DFT results

The band of the Si-O stretch of OH bonded to Si (mixed with the bend of OH bonded to Si; motion of the slab's own bonds; 7 modes per cell) at the reacting site before the step O-SiMe3* + Al2Me6 → O-Al2Me5* + SiMe4 (earlier: SiMe3(NMe2) binds at O-H and loses NMe2 as HNMe2) on α-cristobalite SiO2(101) surface with 4.9 single silanol groups per nm² (supercell cross-section 1.6 nm²) was studied in r²SCAN+rVV10 (remark: not checked against measurements), where its IIR per cell (E ⊥ surface) equals 580 km/mol.
The band of the twist of CH2 bonded to C and N (mixed with the wag of CH2 bonded to C and N; the higher in wavenumber of 2 such; one mode per cell) at the reacting site before the step O-SiH2(NEt2)* + H2O → O-SiH2(OH)* + HNEt2 (earlier: SiH2(NEt2)2 binds at O-H and loses NEt2 as HNEt2) on amorphous InGaZnO4 with 6.9 OH/nm² (supercell cross-section 1.2 nm²) was studied in rev-vdW-DF2 (remark: not checked against measurements; one small patch, and a learned potential made the glass), where its IIR per cell (E ⊥ surface) equals 0.2 km/mol.
The band of the antisymmetric N-H stretch of NH2 bonded to Si (2 modes per cell) at the reacting site before the step N-H* + Hf(NEtMe)4 → N-Hf(NEtMe)3* + HNEtMe on Si(100)-(2×1), with one NH2 and one H on each dimer, and every NH2 on the same side of the row (1.2 nm² cell) was studied in r²SCAN+rVV10 (remark: not checked against measurements), where its IIR per cell (E ⊥ surface) equals 1.9 km/mol.
Within r²SCAN+rVV10, the band of the Si-N stretch of NH2 bonded to Si (mixed with the motion of the slab's own bonds; one mode per cell) at the reacting site before the step N-H* + B2H6 → N-B2H5* + H2 on β-Si3N4(0001) with 6.0 NH2 and 6.0 NH per nm² (1.5 nm² cell) (remark: not checked against measurements) is found to have an IIR per cell (E ⊥ surface) of 21 km/mol.